Calculated properties

beta-Ga2O3 [C2/m], N on O's site, charge -1, on the O site with 4 Ga at 1.87 to 2.07 Å, atom: Ga with 1 N at 1.85 Å and 3 O at 1.87 Å, 1.8 Å from the defect | r2SCAN ΔSCF (remark: such values missed their lab check, which had only other elements) | Ga 2p XPS chemical shift vs. the equivalent site in the defect-free crystal: -0.90 eV | Ga 2p BE shift referenced to the mean over Ga sites in the pristine host: -0.86 eV | initial-state term of ΔE_B(Ga 2p) (defective minus perfect crystal, same site): -0.75 eV | final-state term of the Ga 2p CLS (referenced to the equivalent site in the defect-free bulk): -0.15 eV